DFT results

reaction Ir(CH2CHCHCH2)Cp(g) + 1/2 CH3CH(CH3)OH(g) → Ir(s) + CpH(g) + CH2CHCHCH2(g) + 1/2 CH3C(CH3)O(g) by RPBE//rev-vdW-DF2 (remark: this method missed its lab check, putting depositions too far uphill) → reaction energy (electronic) -0.35 eV, Gibbs free energy change at 200 °C for gaseous reactants and products each at 1 bar -1.38 eV, Gibbs free energy change at 300 °C for gaseous reactants and products each at 1 bar -1.57 eV, Gibbs free energy change at 400 °C for gaseous reactants and products each at 1 bar -1.76 eV
*CH3CH2CH2 → *CH3CHCH2 + *H over Pt(111) by rev-vdW-DF2 (remark: this method missed its lab check) → ETS − EIS, with the adsorbed reactant as initial state 0.57 eV
the reaction Rh(cod)(Cp)* + O* → Rh(cyclo[CH2CH2CHCHCH2CHCHCH])(Cp)* + OH* on Rh(211) precovered with 7.9 O per nm², 1.78 nm² cell, cod: 1,5-cyclooctadiene by RPBE//rev-vdW-DF2 (remark: the surface itself rearranges; the layer rearranges into a higher form than its reference, and a lower one may exist; an adsorbate's ring lies on the surface, and has nearly left its metal; the barrier may be too high, as the path starts above the reactants' lowest state; the top lies below the separated reactants or products) → activation barrier from reactants adsorbed at infinite separation -1.16 eV
cubic SrTiO3 (Pm-3m) with La on 3.7% of the Sr sites (6.2×10²⁰ cm⁻³), periodic array of neutral dopants, at the undoped r2SCAN lattice, no spin-orbit coupling by LAK on r2SCAN geometries (remark: the same calculation in HSE06 missed its lab check; forms that distort the whole host were lower) → EF − E_VBM 2.667 eV, electron optical mass 0.759 m_e, ωp (unscreened) 1.06 eV
NbN (niobium(III) nitride) in Fm-3m, cubic, tensile loading in the [211] direction, uniaxial stress state by PBEsol (remark: in r2SCAN the structure is unstable, or nearly so, even before it's strained) → true axial stress σt under 1% tensile strain 2.36 GPa, true axial stress σt under 2.5% tensile strain 6.16 GPa, true axial stress σt under 5% tensile strain 12.4 GPa, true axial stress σt under 7.5% tensile strain 17.4 GPa, true axial stress σt under 10% tensile strain 20.0 GPa, true axial stress σt under 12.5% tensile strain 22.8 GPa
surface reaction AlH(CH3)2(ad) → AlH(CH3)(ad) + CH3(ad) on Al-terminated Al3Ta(110) after deposition of 17.2 Al atoms/nm², slab area 1.4 × 10⁻¹⁴ cm² per cell by rev-vdW-DF2 (remark: the barrier may be too high, as the path starts above the reactants' lowest state) → Al-C bond length in the transition state (breaking bond) 2.49 Å, imaginary frequency of the transition state (magnitude, rigid slab) 93 1/cm, q_Bader(ads) at the TS -0.90 e, zero-point energy correction to the forward activation energy -0.02 eV
tetragonal strontium titanium trioxide, Zn(Ti), net magnetization 1 μB (q = -1), 0 μB (q = -2) by HSE06 (remark: one charge is never the lowest (negative U); depends on the cell's size; may include a distortion of the host itself; such energies were too low in their lab check) → vertical photoluminescence energy for electron capture at charge -1 1.57 eV, E_opt (vertical), hole photoionization to the valence band from charge -1 1.78 eV
non-crystalline Ga-Zn oxide of metal composition Ga:Zn = 2:1, O atom (bonded to 2 Ga and 1 Zn; 3.90 Å from the defect) at interstitial H (charge -1; as a hydroxyl; nearest metals Ga at 2.4 Å, Ga at 2.6 Å, Ga at 2.9 Å, Zn at 3.0 Å and Ga at 3.1 Å) by r2SCAN (remark: such values missed their lab check; a learned potential made the glass; metals trap two of the electrons; the sign means little, as η is near 1) → electric quadrupole coupling constant C_Q of the O-17 nucleus 5.38 MHz, quadrupolar asymmetry parameter ηQ 0.93